With RPBE//rev-vdW-DF2, we obtain for the bond-breaking step MoO2Br2* → MoOBr2* + O* on oxygen-precovered molybdenum (110), 10.7 O nm⁻² (1.12 nm² of surface per periodic cell) (remark: the layer rearranges into a higher form than its reference, and a lower one may exist; it may split as it lands; the layer has a lower arrangement that the search missed; the saddle has no imaginary mode on a rigid slab; an earlier saddle may be higher) an activation barrier relative to the adsorbed reactant of 0.93 eV.
Calculations on the dissociation of adsorbed CH3CH into adsorbed CH2CH and H on Ru(10-15) with rev-vdW-DF2 (remark: this method missed its lab check) yield an activation barrier relative to the adsorbed reactant of 0.25 eV.
Calculations on the dissociation of adsorbed CH2CCH2 into adsorbed CH2CCH and H on Ir(211) with rev-vdW-DF2 (remark: this method missed its lab check) yield an activation barrier relative to the adsorbed reactant of 0.55 eV and an apparent activation energy relative to the gas-phase reactant of -2.46 eV.
Calculations on the reaction CH2C* → CH2* + C* on Rh(111) with r2SCAN+rVV10//rev-vdW-DF2 (remark: the same calculation in rev-vdW-DF2 missed its lab check; the slab's lower magnetic state isn't used) yield an activation barrier relative to the adsorbed reactant of 1.56 eV.